First-principles data

1. (100)-oriented Mg2CdO3 surface (C2/m), 19.8 Å film: revPBE IP 4.4 eV
2. (100)-oriented YScInN3 surface (Imm2), 10.0 Å film: r²SCAN IP 3.8 eV
3. (110)-oriented HP3-SiS2 surface, 12.0 Å film: PBE+D3(BJ) IP 6.8 eV
4. (110)-oriented chalcopyrite ZnSnSb2 surface, 8.9 Å film: GGA-PBEsol IP 4.5 eV
5. GeTe, sheet: GGA-PBE IP 4.2 eV
6. Hf2SSe2Te, sheet: r²SCAN IP 5.3 eV
7. (11-20)-oriented wurtzite HgS surface (P63mc), 4.2 Å film: rSCAN IP 5.9 eV; vs expt.: HgS (phase not stated): ionisation energy 5.9 eV (photoelectric threshold)
8. (001)-oriented rock salt CsI surface, 11.4 Å film: HSE IP 6.2 eV; vs expt.: CsI (Pm-3m): ionisation energy 6.4 eV (photoemission threshold)
9. Li2HCl (R-3m), (10-10) surface, 3.8 Å film: PBE+D3(BJ) IP 5.3 eV
10. Ag2CO3 (P21/m), (001) surface, 14.8 Å film: r²SCAN IP 6.5 eV
11. (11-20)-oriented TlBiSeTe surface (R3m), 8.7 Å film: HSE06@PBE IP 4.8 eV
12. Ge2SeTe (P21/m), two-dimensional structure, 2 layers: rev-vdW-DF2 IP 4.5 eV